DFT results

BiAlF6 in R-3 / r2SCAN / heat of formation -3.19 eV per atom